Simulation summary

- Fe1 Ga1 Rh2 (#123): WC density of states within about 0.2 eV of the Fermi energy 0.746 states/eV per atom, mean carrier speed at the Fermi energy 2.722 10⁵ m/s, spin polarization near the Fermi level -74.24 %, maximum local spin moment 3.070 μ_B, MAE per atom (> 0 for easy axis) 0.013 meV/atom, magnetocrystalline anisotropy constant K (K > 0 for an easy axis) 0.153 MJ/m³
- Zr2Si (dizirconium silicide) (#140), +2.4% uniaxial strain parallel to [110]: DFT-r2SCAN density of states within about 0.2 eV of the Fermi energy 0.449 states/eV per atom, strain-induced change in total energy 6.888 meV/atom, uniaxial stress σ (positive in tension) 4.786 GPa
- Cu7 Si2 (#164), at a pressure of 3 GPa: DFT-r2SCAN density of states within about 0.2 eV of the Fermi energy 0.226 states/eV per atom
- Ag6 Ge1 In1 (#69): DFT-r2SCAN density of states within about 0.2 eV of the Fermi energy 0.289 states/eV per atom
- Au3 Ni2 Sr1 (#191): r2SCAN+rVV10 (remark: doubtful: the cells may be in different spin or electronic states, so their differences needn't come from the stated change) density of states within about 0.2 eV of the Fermi energy 0.484 states/eV per atom
- KFe2S2 (I4/mmm): MS-PBEl density of states within about 0.2 eV of the Fermi energy 0.363 states/eV per atom
- PbHgTe2 (C2/m): DFT-r2SCAN density of states within about 0.2 eV of the Fermi energy 0.267 states/eV per atom
- Cd1 Co2 In2 Mg1 Ni2 (#115), at a pressure of 2 GPa: DFT-r2SCAN density of states within about 0.2 eV of the Fermi energy 0.497 states/eV per atom, spin polarization near the Fermi level -23.98 %, maximum local spin moment 1.516 μ_B
- TiPdSi2 (Pmmm): AM05 density of states within about 0.2 eV of the Fermi energy 0.463 states/eV per atom, mean carrier speed at the Fermi energy 4.432 10⁵ m/s
- In2 Te1 (#63), at a pressure of 1 GPa: DFT-PBEsol density of states within about 0.2 eV of the Fermi energy 0.410 states/eV per atom
- Y2Ir2Co (Immm): N12 density of states within about 0.2 eV of the Fermi energy 1.070 states/eV per atom, spin polarization near the Fermi level -41.87 %, maximum local spin moment 1.008 μ_B
- Au5 Na1 Zn1 (#119): LDA (VWN) (remark: doubtful: the k-mesh, or the interpolation on it, may be too coarse) density of states within about 0.2 eV of the Fermi energy 0.202 states/eV per atom
- 1T-palladium diselenide: DFT-PBEsol density of states within about 0.2 eV of the Fermi energy 0.418 states/eV per atom, mean carrier speed at the Fermi energy 5.872 10⁵ m/s
- Co1 Mg1 Sn1 (#129): WC density of states within about 0.2 eV of the Fermi energy 0.740 states/eV per atom, maximum local spin moment 0.000 μ_B
- Fe1 Ir2 Mo1 (#123), +2.4% uniaxial strain parallel to [001]: mTASK density of states within about 0.2 eV of the Fermi energy 0.574 states/eV per atom, mean carrier speed at the Fermi energy 4.686 10⁵ m/s
- K2 S6 Ta1 Zr1 (#225): DFT (LDA) density of states within about 0.2 eV of the Fermi energy 0.378 states/eV per atom
- Hg3 S2 Te3 Zn2 (#44), at a pressure of 6 GPa: GAM density of states within about 0.2 eV of the Fermi energy 0.379 states/eV per atom
- orthorhombic Ti3Sn, ε_biax = -4.5% in the (001) plane, all other strains zero: vdW-DF-cx density of states within about 0.2 eV of the Fermi energy 0.871 states/eV per atom, strain-induced change in total energy 73.47 meV/atom, ⟨σ_∥⟩ (tension positive) -16.62 GPa
- A15 Ta3Sn, at a pressure of 8 GPa: DFT-HSE06 density of states within about 0.2 eV of the Fermi energy 0.726 states/eV per atom
- Y2InGa (P4/mmm): DFT-PBEsol (remark: doubtful) density of states within about 0.2 eV of the Fermi energy 0.553 states/eV per atom, mean carrier speed at the Fermi energy 3.787 10⁵ m/s
- Pt5 Zn1 (#123): r2SCAN+rVV10 density of states within about 0.2 eV of the Fermi energy 1.183 states/eV per atom
- C1 N1 Ta1 W1 (#156): DFT (LDA) density of states within about 0.2 eV of the Fermi energy 0.390 states/eV per atom
- Au1 Ba1 Ga2 (#63): r2SCAN+SOC density of states within about 0.2 eV of the Fermi energy 0.388 states/eV per atom
- Mo1 O2 P1 Sr1 (#123): revTPSS density of states within about 0.2 eV of the Fermi energy 0.324 states/eV per atom
- Al6 Ga2 Mn1 (#189), uniaxially strained by +2% along [0001], zero transverse strain: DFT-r2SCAN (remark: doubtful) density of states within about 0.2 eV of the Fermi energy 0.333 states/eV per atom
- Co3 Ni2 Rh1 (#38): optB88-vdW density of states within about 0.2 eV of the Fermi energy 0.945 states/eV per atom, spin polarization near the Fermi level -52.76 %, maximum local spin moment 1.722 μ_B
- LaCdIn (P63mc): WC density of states within about 0.2 eV of the Fermi energy 0.178 states/eV per atom
- In4 Pd1 Pt3 (#229): DFT-HSE06 density of states within about 0.2 eV of the Fermi energy 0.289 states/eV per atom
- Cu4 Fe3 (#146), biaxial ε_∥ = +1.5%, (10-10) plane: DFT-r2SCAN density of states within about 0.2 eV of the Fermi energy 0.673 states/eV per atom, spin polarization near the Fermi level -58.15 %, maximum local spin moment 2.867 μ_B
- Hf5 Ni3 (#123): HLE17 density of states within about 0.2 eV of the Fermi energy 1.045 states/eV per atom
- Pt3Te2 (R32): DFT (LDA) density of states within about 0.2 eV of the Fermi energy 0.312 states/eV per atom
- Pt2 Pu2 Sn1 (#127): DFT (LDA) density of states within about 0.2 eV of the Fermi energy 2.970 states/eV per atom, spin polarization near the Fermi level 85.76 %, maximum local spin moment 4.606 μ_B